compound & case & functional & remark & ΔBE(Zr 3d5/2) vs. the substrate peak [eV] \\
\hline
clean monoclinic ZrO$_2$($\bar{1}$11) slab & surface Zr atom (bonded to 6 O, and to N of the adsorbate; 1.0 Å below the adsorbate-free surface's top heavy atom; one of 3 alike) beside the adsorbed product of the step Hf(NEtMe)4 → Hf(NEtMe)3* + NEtMe*, adsorbed at an areal density of 0.75/nm² & HSE06 ΔSCF on r2SCAN+rVV10 geometries & its lab check passed, but had no case like this; the product may have lower forms; less sure for a transition metal in a compound & -0.07 \\